Task: estimate the r²SCAN+rVV10 result for a Si dangling-bond defect with mixed Si2O back-bonding near the Si(001)-SiO2 interface (model 3) (0.7 Å into the Si from interface 2, total charge 0, reaction: Si-H + HF → Si-F + H2) (remark: one path at one site in one model; an end point may not be fully relaxed; the path dips below its end; the products have a lower arrangement; not checked against measurements).
Answer: final-state energy minus the summed energies of the separate neutral passivated site and gas-phase HF molecule -0.40 eV